Simulation summary

rev-vdW-DF2 predicts that the reaction ScCl3* + SiH3* → ScCl2* + SiH3Cl* on Sc/Si-terminated ScSi(010) (axes c < a < b) (remark: this method missed its lab check; no saddle was found on the path) has a barrier along the proposed path, relative to the separately adsorbed reactants of 2.39 eV.